First-principles data

defect chalcopyrite zinc gallium telluride, temperature: 300, bands: hse06, carriers: electrons, doping: 19 by AMSET (r2SCAN's bands fitted to HSE06's, with spin-orbit coupling) => AMSET-predicted Seebeck coefficient α at room temperature for 10¹⁹ cm⁻³ electron doping -239 μV K⁻¹
ZnSiN2 (I-42d), temperature: 300, carriers: electrons, doping: 19 by AMSET in r2SCAN with spin-orbit coupling => AMSET-predicted Seebeck coefficient α at room temperature for 10¹⁹ cm⁻³ electron doping -205 μV K⁻¹
MgZnTe2 (I-42d), temperature: 300, carriers: electrons, doping: 19 by AMSET in r2SCAN with spin-orbit coupling => AMSET-predicted Seebeck coefficient α at room temperature for 10¹⁹ cm⁻³ electron doping -111 μV K⁻¹
ordered Hg₀.₂Zn₀.₈Te (I4̄, tetragonal), temperature: 300, bands: hse06, carriers: electrons, doping: 19 by AMSET (r2SCAN's bands fitted to HSE06's, with spin-orbit coupling) => AMSET-predicted Seebeck coefficient α at room temperature for 10¹⁹ cm⁻³ electron doping -79 μV K⁻¹
InSCl (P21/m), temperature: 300, bands: hse06, carriers: electrons, doping: 19 by AMSET (r2SCAN's bands fitted to HSE06's, with spin-orbit coupling) => AMSET-predicted Seebeck coefficient α at room temperature for 10¹⁹ cm⁻³ electron doping -161 μV K⁻¹